monoclinic C₂H₈MgN₂O₄Se₂ [P2₁/c, monoclinic], under 8 GPa / r2SCAN50 / calculated smallest direct gap: 7.168 eV
monoclinic HfMoSn₂Se₈ [C2/m, monoclinic], (010)-plane biaxial strain: -2.25%, cell clamped out of plane / r2SCAN+rVV10 / density of states within about 0.4 eV of the Fermi level: 0.356 states/eV per atom / spin polarisation near the Fermi level: 43.71 % / largest spin moment on one atom: 1.715 μB / energy relative to the unstrained cell: 7.989 meV/atom / mean in-plane stress, positive in tension: -2.330 GPa